We ran DFT-r2SCAN on the B₃CoMn (170) surface [Cmcm, No. 63] and found that its γ_surf is 2.15 J/m².

We ran r2SCAN+rVV10 on the Al₄Ir₅Ta (001) surface [P4/mmm, No. 123] and found that its γ_surf is 3.05 J/m².

When the orthorhombic CaO₃V (110) surface is calculated with r2SCAN+U+rVV10 (remark: perhaps lowered by a distortion), the γ_surf is 1.26 J/m².

When the NiSi₂Ta₂ (111) surface [C2/m, No. 12] (nonmagnetic calculation) is calculated with DFT-r2SCAN, the γ_surf is 2.55 J/m².

When the FeMoTa₄ (116) surface [P4/mmm, No. 123] is calculated with DFT-r2SCAN, the γ_surf is 3.05 J/m².

When the (20-21) surface of CaRh6As4 [P-6m2] is calculated with DFT-r2SCAN, the γ_surf is 1.24 J/m².

We ran DFT-r2SCAN on the (111) surface of Ag2CdSnSe3S [Cm] and found that its γ_surf is 0.38 J/m².

We ran DFT-r2SCAN on the O₃₂PdSn₇W₈ (110) surface [C2, No. 5] and found that its γ_surf is 0.41 J/m².

When the (001) surface of ZrZnGe2 [P4/nmm] is calculated with DFT-r2SCAN, the γ_surf is 1.24 J/m².

When the Nb₂₁S₈ (110) surface [I4/m, No. 87] is calculated with DFT-r2SCAN, the γ_surf is 1.67 J/m².

We ran r2SCAN+rVV10 on the Bi₃S₂Te₂ (201) surface [C2/m, No. 12] and found that its γ_surf is 0.14 J/m².

We ran DFT-r2SCAN on the alpha-Fe₆Ga₅ (111) surface and found that its γ_surf is 1.64 J/m².

When the NaPd₃S₄ (310) surface [Pm-3n, No. 223] is calculated with DFT-r2SCAN, the γ_surf is 0.61 J/m².

When the GeN₃P (20-1) surface [P2₁, No. 4] is calculated with DFT-r2SCAN, the γ_surf is 1.52 J/m².

When the BPt₂Sc (0001) surface [P6₂22, No. 180] is calculated with DFT-r2SCAN, the γ_surf is 1.95 J/m².

When the AgF₆LiSi (10-10) surface [P-31c, No. 163] is calculated with r2SCAN+rVV10, the γ_surf is 0.41 J/m².

When the LiNbO3-type zinc metagermanate (11-20) surface [R3c, No. 161] is calculated with DFT-r2SCAN, the γ_surf is 1.31 J/m².

We ran DFT-PBEsol on the CuNi₂Y₂ (001) surface [Immm, No. 71] (nonmagnetic calculation) and found that its γ_surf is 1.37 J/m².

We ran DFT-r2SCAN on the (212) surface of NbCuAl2 [P4/mmm] and found that its γ_surf is 2.25 J/m².

We ran DFT-r2SCAN on the Co₇Fe₃ (103) surface [P4/mmm, No. 123] and found that its γ_surf is 2.77 J/m².

We ran DFT-r2SCAN on the AlGeMo (101) surface [F222, No. 22] and found that its γ_surf is 2.08 J/m².

We ran r2SCAN+rVV10 on the Bi₅CuS₈ (001) surface [C2, No. 5] (remark: may be polar) and found that its γ_surf is 0.50 J/m².

We ran r2SCAN+rVV10 on the (110) surface of Li2B2Se5 [Cmcm] and found that its γ_surf is 0.25 J/m².

We ran DFT-r2SCAN on the gamma-magnesium orthogermanate (210) surface and found that its γ_surf is 1.92 J/m².

When the Ga₁₆Ge₈S₇Te (100) surface [I-4, No. 82] is calculated with DFT-r2SCAN (remark: may be polar), the γ_surf is 0.71 J/m².

We ran DFT-r2SCAN on the (11-2) surface of LiPr2(CN2)2F3 [C2/c] and found that its γ_surf is 0.55 J/m².

When the Hg₈In₃K₃ (112) surface [Immm, No. 71] is calculated with r2SCAN+rVV10, the γ_surf is 0.49 J/m².

We ran DFT-r2SCAN on the Co₂Fe₈Si (001) surface [C2/m, No. 12] and found that its γ_surf is 2.32 J/m².

When the C₄Zr₅ (0001) surface [R-3m, No. 166] is calculated with DFT-r2SCAN, the γ_surf is 1.34 J/m².

When the N₂₄PdV₄₇ (11-1) surface [Cm, No. 8] is calculated with DFT-r2SCAN, the γ_surf is 2.65 J/m².

We ran r2SCAN+rVV10 on the CInZr₂ MAX phase (10-10) surface and found that its γ_surf is 1.99 J/m².

When the (110) surface of TiSnO4 [Cmmm] is calculated with DFT-r2SCAN, the γ_surf is 1.22 J/m².